Computed values

* 3C-SiC [F-43m], Cu on Si's site, 3C polytype, charge -2, spin 1/2, about C1 symmetry, nucleus: Cu with 4 C at 2.01 to 2.04 Å, part of the defect and with the most spin: DFT-HSE06 (remark: not checked against measurements) quadrupole coupling eQVzz/h of ⁶³Cu 61.9 MHz, field-gradient asymmetry η 0.41